## cobalt disilicide (CoSi2) (Fm-3m), S interstitial
RPBE results
remark: not checked against measurements
formation energy relative to the most stable S site in the extreme Co-rich limit, where a native defect has zero formation energy: 2.71 eV
formation energy relative to the most stable S site in the extreme Si-rich limit, where a native defect has zero formation energy: 2.95 eV
formation energy relative to the most stable S site, at the midpoint of the chemical potential range: 2.49 eV

## tungsten (W) (Im-3m), substitutional S atom
RPBE results
remark: not checked against measurements
formation energy relative to the most stable S site: 0.00 eV